DFT results

compound & system & method & remark & XPS chemical shift of Ti 2p3/2 from the substrate component [eV] \\
\hline
clean (100) surface of TiN & surface Ti atom (bonded to 5 N, and to Si of the adsorbate; level with the adsorbate-free surface's top heavy atom) beside the adsorbed product of the step SiMe2(NMe2)2 → SiMe2(NMe2)* + NMe2*, 0.86 nm⁻² coverage & RPBE ΔSCF on r2SCAN+rVV10 geometries & its lab check passed, but had no case like this; the product may have lower forms & -0.02 \\
TiSi2(001) (Strukturbericht C54, clean surface) & surface Ti atom (bonded to 8 Si, and to Cl of the adsorbate; level with the adsorbate-free surface's top heavy atom; one of 3 alike) beside reacted SiCl4 (split into Cl3Si (on Si and Ti) and Cl (on Ti)), 0.64 nm⁻² coverage & RPBE ΔSCF on r2SCAN+rVV10 geometries & its lab check passed, but had no case like this; the thin slab distorts; the surface is metastable, as it has a lower form; other products may be lower & 0.48 \\